Computed values

We ran r2SCAN+rVV10 on a substitutionally disordered alloy of Cu₂HgSnTe₃S in I-42m, no. 121 and found that its cell volume per atom is 27.3 Å³/atom.

We ran r2SCAN+rVV10 with HSE06 band edges on a Ni-on-Mg substitution in CdMgTe₂ in P3m1, no. 156 and found that its ZPL energy for hole capture by the -1 charge state is 1.48 eV, its relaxation energy for hole capture in charge state -1 is 0.17 eV, its mean phonon energy ħω for hole capture at q = -1 is 20 meV, its lower bound on the Huang–Rhys factor S for hole capture in charge state -1 is 8.7, its ΔEb (classical, nonradiative hole capture, q = -1) is 2.47 eV and its PL peak position for radiative hole capture by the -1 charge state is 1.31 eV.

We ran HSE06 hybrid DFT on a Gd-on-Mg substitution in spinel Mg₂GeO₄ (remark: further charges may be stable; 4f levels left out) and found that its trap level Et − Ev (+/0) is 5.15 eV and its trap depth Ec − Et (+/0) is 0.07 eV.

We ran r2SCAN meta-GGA on Sr₃Ga₃Ge₂NbO₁₄(10-10) surface in P321, no. 150 (terminated by O over Sr, from the bulk band edges) and found that its conduction band minimum below the vacuum level is 3.27 eV.

We ran r2SCAN on a learned potential's paths on S vacancy (v_S) diffusion in Sc₃MnS₆ in R3, no. 146 (path: the easiest) and found that its Em is 0.80 eV.

When the complex formed by a P-on-Si substitution and a Sn-on-Si substitution in α-quartz SiO₂ is calculated with HSE06 hybrid DFT, the binding energy Eb (neutral defects, positive = bound) is 1.78 eV.

When HfRb₂F₆(0001) surface in P-3m1, no. 164 (terminated by Rb over 3 F) is calculated with r2SCAN meta-GGA, the displacement of surface rubidium atoms away from the middle of the slab is -0.20 Å.

We ran HSE06 hybrid DFT on AgBS₂(110) surface in I-42d, no. 122 (terminated by S over AgB, from the bulk band edges) and found that its conduction band minimum below the vacuum level is 3.13 eV.

When the (010) surface of Ca2InOsO6 in P21/c (ending in O over O, from the bulk band edges) is calculated with r2SCAN meta-GGA, the conduction band minimum below the vacuum level is 4.11 eV.

We ran HSE06 hybrid DFT on C₂₈H₂₂CuN₈O₆(010) surface in P-1, no. 2 (terminated by H over O (out of CHO), H, half a layer of H, H, 2 N, C, CH (out of CHO) and O, from the bulk band edges) and found that its conduction band minimum below the vacuum level is 2.83 eV.

We ran r2SCAN+rVV10 on BaTlSCl in R3m, no. 160 and found that its ΔV_vac across the monolayer is 1.72 eV, its layer thickness between outermost atomic planes is 4.96 Å, its strain ε of the layer when freed from the bulk is 0.0 %, its bulk layer spacing d is 7.67 Å and its min. interlayer contact length is 3.65 Å.

We ran r2SCAN+rVV10 on Bi₃RhMn in Cmmm, no. 65 and found that its magnetic moment per atom is 0.00 μ_B/atom.

We ran r2SCAN+rVV10 with HSE06 band edges on a Cl-on-O substitution in C₉H₅CrNO₄ in P2₁/c, no. 14 (defect on 4e at 0.45, 0.62, 0.05, at the chemical potentials of the phases the host would decompose to) and found that its defect formation energy with EF halfway between the VBM and CBM is 2.32 eV.

When MgSrB₂O₅(10-1) surface in P2₁/c, no. 14 (terminated by O over half a layer of B₄O₄, O, O and Mg, from the bulk band edges) is calculated with HSE06 hybrid DFT, the ionization potential is 7.95 eV.

We ran r2SCAN+rVV10 with HSE06 band edges on a Cd vacancy defect in ZnCd₂Hg₂Se₅ in I-4m2, no. 119 (at the defect's most favorable μ limit) (remark: further charges may be stable) and found that its defect formation energy at the valence band maximum (q = +2) is 1.27 eV, its defect formation energy at the valence band maximum (q = +1) is 1.74 eV, its defect formation energy at the valence band maximum (q = 0) is 1.69 eV and its defect formation energy at the valence band maximum (q = -2) is 2.29 eV.

When CrSi2-type TaGe₂(10-10) surface (terminated by half a layer of Ta over 2 Ge) is calculated with r2SCAN meta-GGA, the average surface stress (fxx + fyy)/2 (positive in tension) is 1.2 N/m.

We ran r2SCAN meta-GGA on the (100) surface of BaLu2O4 in Fd-3m (ending in half a plane of Ba over 2 O, from the bulk band edges) and found that its conduction band minimum below the vacuum level is 0.93 eV.

When a neutral Y vacancy defect in Pt₄Y₃Ge₆ in P2₁/m, no. 11 (2e site (0.77, 0.25, 0.06), under Y-rich conditions) is calculated with r2SCAN meta-GGA, the E_form is 3.52 eV.

We ran r2SCAN meta-GGA on the (0001) surface of hexagonal diamond Si in P63/mmc (ending in Si over Si) and found that its work function φ is 4.77 eV. In experiments on Si (Fd-3m), the work function is 4.85 eV (p-type).

When Ba₂SiTe₄(001) surface in P2₁/m, no. 11 (terminated by Ba over Te, from the bulk band edges) is calculated with r2SCAN+rVV10, the conduction band minimum below the vacuum level is 2.57 eV.

When a random alloy of ZnGa1.5Rh0.5O4 in Fd-3m is calculated with HSE06 hybrid DFT, the calculated energy band gap is 3.28 eV.

We ran r2SCAN+rVV10 with HSE06 band edges on Al on Zn's site in wurtzite ZnTe in P63mc (in the growth that favours it most) and found that its defect formation energy at the valence band maximum (q = +1) is -0.77 eV, its defect formation energy at the valence band maximum (q = 0) is 1.54 eV and its defect formation energy at the valence band maximum (q = -1) is 3.33 eV.

We ran r2SCAN+rVV10 with HSE06 band edges on antisite Ag on the In sublattice in In₅AgSe₈ in P-42m, no. 111 (1b lattice site, (x, y, z) = (0.5, 0.5, 0.5), growth limit where this defect forms most easily) (remark: further charges may be stable) and found that its defect formation energy with EF halfway between the VBM and CBM is 0.71 eV.

We ran r2SCAN+rVV10 with HSE06 band edges on Al on Si's site in Cd2SnSiAs4 in I-4 and found that its trap level Et − Ev (0/-) is 0.02 eV and its trap depth Ec − Et (0/-) is 0.90 eV.

We ran r2SCAN meta-GGA on a dilute Au dopant in L12 Tl₃Y (remark: it replaces Tl; with a chemical potential of -0.07 eV for the replaced atom) and found that its solution energy referenced to the solute's elemental chemical potential is -0.32 eV.

When the (210) surface of BiMnSnO6 in P42nm (ending in O over O, O (out of BiMnSnO2) and BiMnSn, from the bulk band edges) is calculated with r2SCAN meta-GGA, the ionization potential is 6.27 eV.

We ran r2SCAN with HSE06 band edges on an Er-on-Ga substitution in Rh2O3(II)-type Ga₂O₃ (at the defect's most favorable μ limit) (remark: further charges may be stable) and found that its defect formation energy at the valence band maximum (q = +2) is 0.58 eV, its defect formation energy at the valence band maximum (q = +1) is 0.78 eV and its defect formation energy at the valence band maximum (q = 0) is 1.73 eV.

When N on S's site in Dy2ZnS4 in Pnma (site 4c at 0.41 0.25 0.27) is calculated with r2SCAN with HSE06 band edges, the number of unpaired electrons (q = +2) is 1, the number of unpaired electrons (q = +1) is 0.00 and the number of unpaired electrons (q = -1) is 0.00.

We ran r2SCAN+rVV10 on SnCa₂Se₃(0001) surface in P-3m1, no. 164 (terminated by half a layer of Sn over Se, from the bulk band edges) and found that its ionization potential is 4.37 eV.

When HfBaSi₃O₉(0001) surface in P-6c2, no. 188 (terminated by half a layer of BaHf over 3 O) is calculated with r2SCAN meta-GGA, the surface energy per unit area is 1.90 J/m2.

We ran HSE06 hybrid DFT on an O-on-N substitution in C₁₀H₁₀N₂S₆Zn in C2/c, no. 15 and found that its trap level Et − Ev (+/0) is 1.27 eV, its trap depth Ec − Et (+/0) is 2.03 eV, its trap level Et − Ev (0/-) is 2.48 eV and its trap depth Ec − Et (0/-) is 0.82 eV.

We ran r2SCAN meta-GGA on the (10-10) surface of Ba3ZnNb2O9 in P-3m1 (ending in half a plane of BaZnO over 2 O, from the bulk band edges) and found that its conduction band minimum below the vacuum level is 1.86 eV.